DFT results

Al$_{2}$GaInN$_{4}$ (P3m1, No. 156), C at the N position (C$_{\mathrm{N}}$) (site 7 of 8), 1-in-24 replacement; hybrid DFT (HSE06); calculated gap between filled and empty levels: 0.000 eV
chromium (Pm$\bar{3}$n, No. 223), (001) surface plane, d$_{slab}$ = 8.4 Å; vdW-DF3-opt2; work function: 5.1 eV; vs observed: Cr (Im-3m): work function 4.44 eV (photoelectric)
Pt$_{2}$CoCr (P4/mmm, No. 123); DFT (r2SCAN) (remark: doubtful: the cell isn't fully relaxed); density of states within about 0.4 eV of the Fermi level: 0.793 states/eV per atom; spin polarisation near the Fermi level: 21.74 %; shear modulus (Hill average): 56.84 GPa; Young's modulus (Hill average): 153.1 GPa; elastic constant C11: 163.7 GPa; elastic constant C12: 151.2 GPa
Hf3Ta3Ir10 (P2/m); hybrid DFT (HSE06); calculated band gap: 0.0 eV